Calculated properties

Q: What does Meep, on r2SCAN give for ScZrRu2 (Fm-3m)?
A: The extinction ratio of the wire-grid polariser at a wavelength of 365 nm is 53.7 dB and the wire-grid transmittance T at λ = 365 nm is 59 %.

Task: estimate the Meep, on r2SCAN result for Y4ZnGa3 (Imm2).
Answer: extinction ratio of the wire-grid polariser at a wavelength of 365 nm 18.1 dB and wire-grid transmittance T at λ = 365 nm 66 %

Q: What does Meep, on r2SCAN give for cubic Laves phase HfCo₂?
A: The extinction ratio of the wire-grid polariser at a wavelength of 365 nm is 32.0 dB and the wire-grid transmittance T at λ = 365 nm is 69 %.

Task: estimate the an index that was given by hand result for HfNbB₂ (Amm2, orthorhombic) (gap: HSE06, wavelength: 365, period: 100, width: 30, height: 150) (remark: with an index that was given by hand).
Answer: extinction ratio of the wire-grid polariser at a wavelength of 365 nm 31.5 dB, wire-grid transmittance T at λ = 365 nm 66 %, film n at 365 nm 2.60 and film k at 365 nm 2.79

Task: estimate the Meep, on r2SCAN result for BaGaBi₂ (I4/mmm, tetragonal).
Answer: extinction ratio of the wire-grid polariser at a wavelength of 365 nm 27.3 dB and wire-grid transmittance T at λ = 365 nm 66 %

Task: estimate the Meep, on r2SCAN+rVV10 result for Dy₄Hg₅Zn₂ (P2/m, monoclinic).
Answer: extinction ratio of the wire-grid polariser at a wavelength of 365 nm 21.4 dB and wire-grid transmittance T at λ = 365 nm 64 %

Q: What does Meep, on r2SCAN give for Fe₅B₂ (Cmmm, orthorhombic)?
A: The extinction ratio of the wire-grid polariser at a wavelength of 365 nm is 30.0 dB and the wire-grid transmittance T at λ = 365 nm is 66 %.

Task: estimate the Meep, on r2SCAN with the gap of HSE06 result for spinel cadmium chromium selenide (Fd-3m, cubic).
Answer: extinction ratio of the wire-grid polariser at a wavelength of 365 nm 22.1 dB and wire-grid transmittance T at λ = 365 nm 69 %

Task: estimate the Meep, on r2SCAN result for Th₇Ni₃ (P6₃mc, hexagonal).
Answer: extinction ratio of the wire-grid polariser at a wavelength of 365 nm 27.7 dB and wire-grid transmittance T at λ = 365 nm 69 %

Task: estimate the Meep, on r2SCAN with the gap of HSE06 result for Ba₂BiIrO₆ (R-3, rhombohedral).
Answer: extinction ratio of the wire-grid polariser at a wavelength of 365 nm 4.2 dB and wire-grid transmittance T at λ = 365 nm 89 %

Task: estimate the Meep, on r2SCAN result for Tb₂NiSi₃ (P6/mmm, hexagonal).
Answer: extinction ratio of the wire-grid polariser at a wavelength of 365 nm 30.5 dB and wire-grid transmittance T at λ = 365 nm 65 %

Task: estimate the Meep, on PBEsol result for PaPb₃ (Pm-3m, cubic) (gap: HSE06, wavelength: 365, period: 100, width: 30, height: 150).
Answer: extinction ratio of the wire-grid polariser at a wavelength of 365 nm 32.4 dB and wire-grid transmittance T at λ = 365 nm 70 %

Q: What does Meep, on PBEsol give for Mg6GaGe2 (Immm) (gap: HSE06, wavelength: 365, period: 100, width: 30, height: 150)?
A: The extinction ratio of the wire-grid polariser at a wavelength of 365 nm is 33.0 dB and the wire-grid transmittance T at λ = 365 nm is 74 %.

Q: What does Meep, on r2SCAN+rVV10 give for Ba₂BiSb₂ (Immm, orthorhombic)?
A: The extinction ratio of the wire-grid polariser at a wavelength of 365 nm is 26.2 dB and the wire-grid transmittance T at λ = 365 nm is 65 %.

Task: estimate the an index that was given by hand result for HgGaSbTe (R3m, rhombohedral) (gap: HSE06, wavelength: 365, period: 100, width: 30, height: 150) (remark: with an index that was given by hand).
Answer: extinction ratio of the wire-grid polariser at a wavelength of 365 nm 30.8 dB, wire-grid transmittance T at λ = 365 nm 65 %, film n at 365 nm 3.08 and film k at 365 nm 2.07

Q: What does Meep, on r2SCAN give for TiCo₄Ga₃ (R-3m, rhombohedral)?
A: The extinction ratio of the wire-grid polariser at a wavelength of 365 nm is 34.8 dB and the wire-grid transmittance T at λ = 365 nm is 65 %.

Q: What does Meep, on r2SCAN give for TbCu2In (Fm-3m)?
A: The extinction ratio of the wire-grid polariser at a wavelength of 365 nm is 27.3 dB and the wire-grid transmittance T at λ = 365 nm is 65 %.

Q: What does Meep, on r2SCAN give for Pr₃BiTe₂ (Cmmm, orthorhombic)?
A: The extinction ratio of the wire-grid polariser at a wavelength of 365 nm is 18.9 dB and the wire-grid transmittance T at λ = 365 nm is 69 %.

Task: estimate the Meep, on r2SCAN result for TiMoAs2 (P-3m1).
Answer: extinction ratio of the wire-grid polariser at a wavelength of 365 nm 25.5 dB and wire-grid transmittance T at λ = 365 nm 65 %

Task: estimate the Meep, on r2SCAN+rVV10 result for Y₃Ni₃Sb₄ (I-43d, cubic).
Answer: extinction ratio of the wire-grid polariser at a wavelength of 365 nm 36.4 dB and wire-grid transmittance T at λ = 365 nm 64 %

Task: estimate the Meep, on r2SCAN result for Sc2Ni2Tl (Cmmm).
Answer: extinction ratio of the wire-grid polariser at a wavelength of 365 nm 30.1 dB and wire-grid transmittance T at λ = 365 nm 66 %

Task: estimate the Meep, on r2SCAN with the gap of HSE06 result for MnPt2Se6 (P-31m).
Answer: extinction ratio of the wire-grid polariser at a wavelength of 365 nm 27.4 dB and wire-grid transmittance T at λ = 365 nm 65 %

Q: What does Meep, on r2SCAN give for MnPt₇ (P4/mmm, tetragonal)?
A: The extinction ratio of the wire-grid polariser at a wavelength of 365 nm is 27.6 dB and the wire-grid transmittance T at λ = 365 nm is 71 %.

Task: estimate the Meep, on r2SCAN result for Nd₂Cu₂Hg (Cmmm, orthorhombic).
Answer: extinction ratio of the wire-grid polariser at a wavelength of 365 nm 24.8 dB and wire-grid transmittance T at λ = 365 nm 65 %